We ran HSE06 with spin-orbit coupling where it matters, at 300 K on HgGa2Si2Se2 [R-3m] and found that its conduction-band DOS effective mass from HSE06 is 0.87 m_0.

When ScIn5Se3S6 [P63cm] (carriers: electrons) is calculated with HSE06 with spin-orbit coupling where it matters, at 300 K, the conduction-band DOS effective mass from HSE06 is 1.47 m_0.

When HgGa2Si6Se2 [R-3m] (carriers: electrons) is calculated with HSE06 with spin-orbit coupling where it matters, at 300 K, the conduction-band DOS effective mass from HSE06 is 2.38 m_0.

We ran HSE06 with spin-orbit coupling where it matters, at 300 K on SiTeS [P21/c] and found that its conduction-band DOS effective mass from HSE06 is 1.90 m_0.

We ran HSE06 with spin-orbit coupling where it matters, at 300 K on ScGeTe3 [R-3] (carriers: electrons) and found that its conduction-band DOS effective mass from HSE06 is 2.94 m_0.

When GeSb2I2 [R-3m] is calculated with HSE06 with spin-orbit coupling where it matters, at 300 K, the conduction-band DOS effective mass from HSE06 is 0.84 m_0.

When rock-salt calcium monotelluride [Fm-3m] is calculated with HSE06 with spin-orbit coupling where it matters, at 300 K, the conduction-band DOS effective mass from HSE06 is 0.91 m_0.

We ran HSE06 with spin-orbit coupling where it matters, at 300 K on In3AsSe3 [Cm] and found that its conduction-band DOS effective mass from HSE06 is 0.12 m_0.

We ran HSE06 with spin-orbit coupling where it matters, at 300 K on scandium orthoaluminate [C2/m] and found that its conduction-band DOS effective mass from HSE06 is 1.82 m_0.

When ZnSnF6 [R-3] is calculated with hybrid DFT (HSE06), the conduction-band DOS effective mass from HSE06 is 0.54 m_0, the HSE06 Fermi surface complexity factor for electrons is 1, the HSE06 electron effective mass along the lightest direction is 0.51 m_0, the me* (HSE06, heaviest direction) is 0.57 m_0, the assured electron complexity factor (HSE06) is 1 and the assured conduction-band density of states effective mass at the HSE06 level is 0.54 m_0.

When ZnBe2Te3 [Cc] is calculated with HSE06 with spin-orbit coupling where it matters, at 300 K, the conduction-band DOS effective mass from HSE06 is 0.99 m_0.

We ran HSE06 with spin-orbit coupling where it matters, at 300 K on KYTe2 [R-3m] and found that its conduction-band DOS effective mass from HSE06 is 1.39 m_0.

We ran HSE06 with spin-orbit coupling where it matters, at 300 K on arsenic monoselenide [P21/c] (carriers: electrons) and found that its conduction-band DOS effective mass from HSE06 is 0.67 m_0.

When zinc germanium dinitride [Pmc21] is calculated with HSE06 with spin-orbit coupling where it matters, at 300 K, the conduction-band DOS effective mass from HSE06 is 0.22 m_0.

We ran HSE06 with spin-orbit coupling where it matters, at 300 K on RuBe3AlB [R3m] and found that its conduction-band DOS effective mass from HSE06 is 0.63 m_0.

When Be2SnSiP4 [P-4m2] is calculated with HSE06 with spin-orbit coupling where it matters, at 300 K, the conduction-band DOS effective mass from HSE06 is 0.33 m_0.